Task: estimate the r²SCAN+rVV10, against HSE06's band edges result for a F interstitial defect (F(i)) in β-InSe in P63/mmc.
Answer: donor depth below Ec 0.63 eV, acceptor ionisation energy (EA − EV) 0.57 eV and deepest defect energy level (above the VBM or below the CBM, whichever is closer) 0.57 eV

Task: estimate the r²SCAN result for wurtsalt ZrZnN2.
Answer: mass density 6.23 g/cm3, E_hull (compound itself excluded from the hull) -57 meV atom⁻¹ and crystal binding energy relative to isolated atoms 5.30 eV per atom

Q: What does r²SCANh give for Ag8Al7CrO16 in P-3m1?
A: The E_form is -2.13 eV per atom.

Task: estimate the r²SCAN+rVV10 result for a (001)-oriented surface of BiGa in P4/nmm.
Answer: surface formation energy 0.24 J m-2

Task: estimate the r²SCAN+rVV10 result for a (116)-oriented surface of SnBe2GeP4 in I-4.
Answer: surface formation energy 1.28 J m-2

Q: What does r²SCAN+rVV10 give for the (11-23) surface of LiTaWO6 in R3?
A: The surface formation energy is 1.12 J m-2.

Q: What does r²SCAN give for HgSc3O in Pm-3m?
A: The total magnetic moment per atom is 0.00 μB/atom.

Q: What does HSE06 give for La7Ga16HfO36 in P1?
A: The theoretical band gap is 1.08 eV.

Q: What does r²SCAN give for a (100)-oriented surface of rock salt CeN?
A: The WF is 1.48 eV.

Task: estimate the r²SCAN+rVV10 result for Au2Na6Cs in R-3m.
Answer: mass density 3.76 g/cm3, E_hull (compound itself excluded from the hull) 57 meV atom⁻¹, crystal binding energy relative to isolated atoms 1.79 eV per atom and density of states at the Fermi level 0.36 per eV per atom

Task: estimate the r²SCAN+U result for NiMgO3 in P63/mmc.
Answer: volume per atom 10.0 Å³ per atom

Task: estimate the DD-RSH-CAM with spin-orbit coupling result for ScY3O6 in R-3.
Answer: theoretical band gap 7.56 eV

Task: estimate the r²SCAN result for NiScP in Pnma.
Answer: volume per atom 13.8 Å³ per atom

Q: What does the study of adsorption in HSE06+D4 (starting from r²SCAN+rVV10's structures) give for a (311)-oriented surface of Cr2MgS4 in Fd-3m?
A: The ΔE_ads(CO) at the HSE06-D4 level is -0.86 eV.

Q: What does r²SCAN+rVV10 give for ZnCuAgGeTe4 in I-4?
A: The minimum anti-site pair energy is -0.03 eV.

Task: estimate the r²SCAN result for the (100) surface of Mn5B3 in I4/mcm.
Answer: adsorption energy of intact H2O (r²SCAN) -0.81 eV

Task: estimate the derived from HSE06, and from the study of doping limits (r²SCAN+rVV10, against HSE06's band edges) result for Tm2CaTe4 in P2/m.
Answer: separation of the n-type and p-type Fermi-level pinning energies 1.45 eV

Q: What does r²SCAN give for orthopyroxene ZnSiO3?
A: The E_form is -2.46 eV per atom.
In experiments on it, the formation enthalpy is -1232 kJ/mol (orthorhombic).

Task: estimate the r²SCAN result for Tl3Te2 in P-3m1.
Answer: bulk modulus B0 24 GPa

Task: estimate the r²SCAN result for a (221)-oriented surface of CdHf3N in Pm-3m.
Answer: WF 3.87 eV

Task: estimate the HSE06 result for ZnSrAs2O7 in P21/c.
Answer: theoretical smallest direct gap 5.17 eV, mass density 4.47 g/cm3 and E_hull (compound itself excluded from the hull) 8 meV atom⁻¹

Q: What does r²SCAN give for NiCaGe3 in I4mm?
A: The total magnetic moment per atom is 0.00 μB/atom.

Q: What does the study of a defect in DD-RSH-CAM (with r²SCAN's lattice and size correction) give for Rb replacing Ba (RbBa) in Ti5BaO11 in P21/c?
A: The donor level below the CBM (DD-RSH-CAM) is 3.44 eV, the EA − E_VBM of the defect (DD-RSH-CAM) is 2.09 eV and the deepest defect level from the nearest band edge (DD-RSH-CAM) is 2.09 eV.

Task: estimate the r²SCAN+rVV10 result for a (010)-oriented surface of Ti2ZrGe in Cmcm.
Answer: surface formation energy 1.98 J m-2